First-principles data

wurtzite-phase Al0.86Sc0.14N (0001) layer between two grounded N-terminated TaN (111) contacts, 8-cation-layer film, minority cations ordered in zigzag chains, rocksalt TaN electrodes strained to the film lattice, monodomain with sharp interfaces, at the contact where P points toward the electrode by r²SCAN+rVV10 (remark: not checked against measurements; an electrode reconstructed) → areal number density of film Al to electrode N contacts 8.2 per nm², closest Al(film)···N(electrode) contact 1.92 Å, average Al(film)–N(electrode) bond length 2.05 Å, areal number density of film Sc to electrode N contacts 4.9 per nm², closest Sc(film)···N(electrode) contact 2.35 Å, average Sc(film)–N(electrode) bond length 2.51 Å